{"formula": "Y2ScN2", "sg": "Cm", "xc": "DFT-r2SCAN", "mean interatomic distance between scandium and its 3 nearest neighbouring atoms [Å]": 2.285, "mean interatomic distance between yttrium and its 3 nearest neighbouring atoms [Å]": 2.368}